Computed values

According to scalar-relativistic r²SCAN, an isolated pair of neutral In and Lu atoms (lowest electronic state found, positive if the Lu end is positive) has a dipole moment (2.6 Å apart) of 1.91 D.
According to GGA-PBEsol, F solute at the Σ9(114)[1-10] STGB in fcc Rh (one solute atom per 1.23 nm²) (remark: only its sign in r2SCAN was checked against measurements; the fracture surfaces are metastable) has a Rice-Wang change in the work of separation per solute atom (negative if embrittling) (solute at its most stable site on either fracture surface) of -3.70 eV.
According to DD-RSH-CAM, Mg at the Ge position in α-quartz GeO2 has a zero phonon line (electron capture at charge -1) of 3.72 eV, a relaxation energy (electron capture at charge -1) of 1.59 eV, a mean phonon energy (electron capture at charge -1) of 68 meV, a lower bound on the Huang Rhys factor (electron capture at charge -1) of 23.5, a classical barrier to nonradiative capture (electron capture at charge -1) of 0.71 eV and an emission peak if radiative (electron capture at charge -1) of 2.12 eV.
At the r²SCAN level, an O atom (bonded to 4 Zn; 3.63 Å from the defect) at interstitial H (charge +1; as a hydroxyl; nearest metals Zn at 2.6 Å, Zn at 2.7 Å, Zn at 2.8 Å, Zn at 3.0 Å and Zn at 3.0 Å) in Ga-Zn-O in the amorphous phase (Ga:Zn at. ratio 1:5) (remark: not checked against measurements; a learned potential made the glass; includes a lasting rearrangement of the glass; without the cell's charged background, about 0.2 eV higher per unit of positive charge; with the core hole its sign may differ) shows an initial-state O 1s binding-energy shift (relative to its element's mean in the defect-free film) of 0.09 eV and an initial-state O 1s binding-energy shift (relative to the same atom without the defect) of 0.02 eV.
According to RPBE, migration of the N interstitial in C54 TiSi2 (path: the lowest for long-range travel along one line) (remark: not checked against measurements) has a migration barrier of 0.83 eV.
According to DD-RSH-CAM, an interstitial Zn atom in cubic In2O3 has a distance from the Zn atom to its nearest neighbour, O (charge +2) of 2.10 Å.
According to r²SCAN+rVV10, the reaction Hf(NMe2)4 → C8H23HfN4* + H* (by C-H scission; Hf(NMe2)4 = tetrakis(dimethylamido)hafnium) at a full inhibitor layer of acetylacetone (enol) (bound by Hacac → C5H7O2* + ½ H2; 2.4 per nm²), less one molecule per cell, on bare platinum(111) (1.67 nm² cell) has a reacting C-H distance at the transition state of 1.73 Å, a reacting H-Pt distance at the transition state of 3.13 Å and a reacting C-Pt distance at the transition state of 3.17 Å.
At the r²SCAN + dilute-defect thermodynamics level, Pt vacancy in PtAl (P213) (remark: not checked against measurements) shows an effective formation energy at low temperature (stoichiometric crystal) of 1.56 eV.
According to harmonic transition-state theory on rev-vdW-DF2, CH3NCH2* → CH2NCH2* + H* on Hf/N-terminated HfN(100) (remark: this method missed its lab check on barriers; the program warned about an electronic state) has a log10 of the forward rate constant in s⁻¹ (200 °C) of 7.5, a log10 of the forward rate constant in s⁻¹ (300 °C) of 8.4, a log10 of the forward rate constant in s⁻¹ (400 °C) of 9.0, a log10 of the backward rate constant in s⁻¹ (300 °C, per site at unit coverages) of 10.4 and a log10 of the reaction probability per collision from the gas (300 °C) of 0.0.
At the r²SCAN level, a Ga atom (bonded to 5 O; to 4 O without the defect; 2.54 Å from the defect) at interstitial H (charge -1; as a hydroxyl; nearest metals Ga at 2.5 Å, In at 2.6 Å, Ga at 2.8 Å, In at 3.2 Å and In at 3.3 Å) in In-Ga-O in the amorphous phase (In:Ga at. ratio 1:1) (remark: not checked against measurements; a learned potential made the glass; metals trap two of the electrons, and in HSE06 such forms are almost never as stable as charge +1; without the cell's charged background, about 0.2 eV higher per unit of positive charge; with the core hole its sign may differ) shows an initial-state Ga 1s binding-energy shift (relative to its element's mean in the defect-free film) of -0.18 eV and an initial-state Ga 1s binding-energy shift (relative to the same atom without the defect) of -0.21 eV.
According to r²SCAN+rVV10, wurtzite-structure AlN containing 8.33 at.% magnesium and 8.33 at.% titanium relative to total cations ((0001) film at 0% biaxial strain, one quasi-random Al40Mg4Ti4N48 cell) (remark: not checked against measurements) has a static permittivity perpendicular to c (at fixed strain) of 8.55 and a static permittivity along c (at fixed strain) of 10.92.
At the LC-ωPBE-D3(BJ)/SMD//B3LYP-D4 level, the aqueous cleavage of the Si-N bond of Si(SiH3)(NH2)2-NHSiH3 (a cluster model of silicon-rich nitride) by water (3 further explicit waters, in pure water, associative path) (remark: this method missed its lab check; the change with temperature is unreliable; ωB97M-V's Si-N barriers are far below those from measured etch rates) shows a log10 of the Eyring rate per bond in s⁻¹ (80 °C, in pure water) of 1.2 and a log10 of the Eyring rate per bond in s⁻¹ (160 °C, in pure water) of 1.7.
According to GGA-PBEsol, monoclinic (P21/c) ZrO2 with Sc on 12.5% of the cation sites and Ta on 12.5% of the cation sites (stress-free, one quasi-random Zr24Sc4Ta4O64 cell) (remark: not checked against measurements) has a shortest edge of the pseudocubic cell of 5.095 Å, a middle edge of the pseudocubic cell of 5.181 Å and a longest edge of the pseudocubic cell of 5.266 Å.
At the rev-vdW-DF2 level, a single Ga-for-Nb substitution 0.7 Å under the terminating Si plane of NbSi2(10-12) (remark: this method missed its lab check on pure metals) shows a substitution energy (Ga taken from gaseous GaH3 minus 3/2 H2, Nb returned to solid Nb) of 0.03 eV and a segregation energy (from the like site 4.1 Å deep, negative if this site is favored) of -2.32 eV.
At the binary-encounter-Bethe (BEB) theory on Hartree-Fock orbitals with an ωB97M-V threshold level, gaseous In(NEtMe)2 (name: bis(ethylmethylamido)indium) (remark: not checked against measurements; its ionization threshold is unsure) shows a total electron-impact ionization cross section at 50 eV of 23.4 Å², a total electron-impact ionization cross section at 70 eV of 25.0 Å², a total electron-impact ionization cross section at 100 eV of 24.4 Å², a total electron-impact ionization cross section at 200 eV of 19.6 Å², a total electron-impact ionization cross section at 500 eV of 11.7 Å² and a total electron-impact ionization cross section at 1000 eV of 7.13 Å².
At the r²SCAN-D4//ωB97X-D3(BJ) level, the gas-phase dissociative electron attachment e⁻ + WCp(CO)2(NO) → W(CO)2(NO) + Cp⁻ (remark: not checked against measurements) shows a thermochemical threshold energy at 0 K of 3.78 eV.
According to HSE, a F substitutional in trigonal Te (P3_121, #152) (with the pure elements as reservoirs) (remark: an unsure finite-size correction; not checked against measurements) has a formation energy with Fermi level in mid gap of -1.61 eV, a most stable charge with Fermi level in mid gap of -1 e, a formation energy with Fermi level at valence band top (charge +1) of -1.72 eV, a formation energy with Fermi level at valence band top (charge 0) of -1.50 eV and a formation energy with Fermi level at valence band top (charge -1) of -1.25 eV.
At the harmonic transition-state theory on optB88-vdW//rev-vdW-DF2 level, the reaction SiIOCH(CH2N(CH3)2)(CH3)* → dmap* + SiI* on Ni-terminated δ-Ni2Si(100) (axes b < a < c) (dmap: 1-dimethylamino-2-propoxide) (remark: the same calculation in rev-vdW-DF2 missed its lab check on barriers; further bonds break past the saddle) shows a log10 of the forward rate constant in s⁻¹ (200 °C) of 1.6, a log10 of the forward rate constant in s⁻¹ (300 °C) of 3.5 and a log10 of the forward rate constant in s⁻¹ (400 °C) of 4.8.
At the rev-vdW-DF2//r²SCAN+rVV10 level, the reaction HI(g) → I(surface) + 1/2 H2(g) on I-covered Al(111) at a coverage of 4.8 I atoms/nm², starting from the clean surface (0.83 nm² cell) (remark: r2SCAN+rVV10 missed its lab check) shows a mean reaction energy (from zero up to this coverage) of -1.38 eV.
According to LAK on r²SCAN geometries, an O atom (neighbours Zn at 1.91 Å (which has 4 O), Zn at 2.06 Å (4 O), In at 2.10 Å (5 O), In at 2.27 Å (6 O); H at 2.20 Å; 2.2 Å from the defect) at interstitial H (charge 0; as H on metal; nearest metals Zn at 1.6 Å, Zn at 1.9 Å, In at 2.4 Å, Zn at 3.1 Å and Zn at 3.2 Å) in amorphous In-Zn oxide (In:Zn = 1:1) (remark: a learned potential made the glass; the structure isn't a minimum in HSE06; this form is never the stable one in HSE06) has an isotropic ¹⁷O hyperfine coupling of -28.8 MHz, a principal ¹⁷O hyperfine value (smallest in size) of -8.8 MHz, a principal ¹⁷O hyperfine value (middle in size) of -9.1 MHz and a principal ¹⁷O hyperfine value (largest in size) of -68.5 MHz.
At the r²SCAN ΔSCF on r²SCAN+rVV10 geometries level, a C atom (bonded to H, 2 C and Co; one of 5 alike) of intact adsorbed CoCp(CO)2 on clean (110) surface of molybdenum (coverage 0.89 per nm²) (remark: its lab check passed, but had no case like this) shows a core-level C 1s binding energy (from the Fermi level, calibrated to one measured line) of 284.58 eV.
At the PBE0-D3(BJ)/SMD//B3LYP-D4 with no outer waters level, the aqueous conversion of [NbF5(H2O)2] (pentagonal bipyramidal, singlet) to [NbF5(H2O)] (octahedral, singlet) (balanced by liquid water) (remark: not checked against measurements) shows a standard Gibbs energy change at 25 °C of -12.4 kJ/mol.
According to r²SCAN+rVV10 with HSE06 band edges, Sb at the W position in 2H-WS2 (in the growth that favours it most, with chemical potentials relative to the elements of -0.79 eV for Sb and -2.74 eV for W) (remark: not converged with the cell's size; not checked against measurements) has a formation energy with Fermi level at valence band top (charge +1) of 4.02 eV.
At the B2GP-PLYP-D3(BJ)//ωB97X-D3(BJ) level, the gas-phase dissociative ionization e⁻ + GeEtCl3 → GeEtCl2⁺ + Cl + 2 e⁻ (remark: not checked against measurements) shows a thermochemical threshold energy at 0 K of 11.50 eV.